Formula	Space group	Case	Theory	Remark	Result	observed
ordered W0.75Mo0.25Se2	Imm2, orthorhombic	-	optB88-vdW	-	calculated widest gap near the Fermi level 0.915 eV; calculated gap between filled and empty levels 0.915 eV	-
Ba3HfTi2O9	Pmm2, orthorhombic	neutral oxygen vacancy defect (site 3 of 6), supercell of 30 atoms	DFT (r2SCAN)	doubtful: the moment doesn't fit the electron count, so bands are partly filled on this k-mesh	calculated widest gap near the Fermi level 1.670 eV; calculated gap between filled and empty levels 0.000 eV	-
CaCl2-type calcium bromide	Pnnm, orthorhombic	-	HSE06@PBE	-	calculated widest gap near the Fermi level 5.964 eV; calculated gap between filled and empty levels 5.964 eV	-
In2GaPAs2	Imm2, orthorhombic	-	HSE03	-	calculated widest gap near the Fermi level 0.745 eV; calculated gap between filled and empty levels 0.745 eV	-
ordered Ge0.3Si0.7	Cm, monoclinic	gallium dopant on a silicon site (site 6 of 7), site fraction 1/21	DFT (r2SCAN)	doubtful: the k-points may have missed a band edge, or a crossing of bands	calculated widest gap near the Fermi level 0.768 eV; calculated gap between filled and empty levels 0.000 eV	Ge0.3Si0.7 (alloy, amorphous): optical gap 1.5 eV (film, hydrogenated amorphous alloy)
orthorhombic barium bromide	Pnma, orthorhombic	neutral barium vacancy defect, supercell of 24 atoms	DFT-PBEsol	-	calculated widest gap near the Fermi level 2.309 eV; calculated gap between filled and empty levels 1.730 eV	-
Sc3In3GaN7	Cm, monoclinic	neutral nitrogen vacancy defect (site 2 of 7), supercell of 42 atoms	DFT-PBE	-	calculated widest gap near the Fermi level 0.454 eV; calculated gap between filled and empty levels 0.000 eV	-
BaH2	Pnma	Sc substituting for Ba, 1 in 8	hybrid DFT (HSE06)	-	calculated widest gap near the Fermi level 2.594 eV; calculated gap between filled and empty levels 0.482 eV; largest spin moment on one atom 0.036 μB	-
Pb2CdS2Se	P3m1, trigonal	-	DFT-PBE	-	calculated widest gap near the Fermi level 0.683 eV; calculated gap between filled and empty levels 0.683 eV	-
cotunnite-type SrH2	Pnma	-	HSE06@PBE	-	calculated widest gap near the Fermi level 4.115 eV; calculated gap between filled and empty levels 4.115 eV	-
GeSb2S4	R3m	-	B3LYP	-	calculated widest gap near the Fermi level 0.656 eV; calculated gap between filled and empty levels 0.656 eV	-
delafossite AgInO2	R-3m	-	DFT (r2SCAN)	-	calculated widest gap near the Fermi level 0.758 eV; calculated gap between filled and empty levels 0.758 eV	band gap 1.9 eV (α, delafossite)
CaMgF4	P4/mmm, tetragonal	sodium dopant on a calcium site, site fraction 1/4	DFT (r2SCAN)	-	calculated widest gap near the Fermi level 7.036 eV; calculated gap between filled and empty levels 0.000 eV	-
Na6AsPSe8	P-4, tetragonal	neutral sodium vacancy defect (site 3 of 4), supercell of 32 atoms	DFT-PBEsol	-	calculated widest gap near the Fermi level 0.617 eV; calculated gap between filled and empty levels 0.000 eV	-
orthorhombic calcium hydride	-	neutral oxygen interstitial defect, supercell of 48 atoms	HSE06@PBE	-	calculated widest gap near the Fermi level 4.311 eV; calculated gap between filled and empty levels 4.311 eV	-
Sc2InAlO6	R3, rhombohedral	-	DFT (r2SCAN)	-	calculated widest gap near the Fermi level 4.593 eV; calculated gap between filled and empty levels 4.593 eV	-
LiTl2InF6	Fm-3m	Sn substituting for In, 1 in 4	PBE0	-	calculated widest gap near the Fermi level 2.618 eV; calculated gap between filled and empty levels 2.221 eV; net spin moment of the cell 1 μB; largest spin moment on one atom 0.201 μB	-
thortveitite (scandium disilicate)	-	neutral scandium vacancy defect, supercell of 33 atoms	hybrid DFT (HSE06)	-	calculated widest gap near the Fermi level 4.928 eV; calculated gap between filled and empty levels 0.653 eV; net spin moment of the cell 3 μB; largest spin moment on one atom 0.523 μB	-
hafnium germanate (HfGeO4)	Pmn2_1, orthorhombic	-	rVV10	-	calculated widest gap near the Fermi level 2.014 eV; calculated gap between filled and empty levels 2.014 eV	-
AlB3P4	P-43m	-	PBE+D2	-	calculated widest gap near the Fermi level 0.901 eV; calculated gap between filled and empty levels 0.901 eV	-
ordered Mg0.875Zn0.125O	P2/m, monoclinic	neutral oxygen vacancy defect (site 1 of 4), supercell of 32 atoms	WC	doubtful	calculated widest gap near the Fermi level 1.385 eV	-
LiSr2CoN2	P4_2/mnm, tetragonal	-	HSEsol	-	calculated widest gap near the Fermi level 1.456 eV; calculated gap between filled and empty levels 1.456 eV; largest spin moment on one atom 1.805 μB	-
Sb2SeTe2	-	sheet	DFT-PBEsol	-	calculated widest gap near the Fermi level 0.593 eV; calculated gap between filled and empty levels 0.593 eV	-
SbFeO3	R3c, rhombohedral	neutral antimony vacancy defect, supercell of 30 atoms	B3LYP	-	calculated widest gap near the Fermi level 1.485 eV; calculated gap between filled and empty levels 0.000 eV; largest spin moment on one atom 4.090 μB	-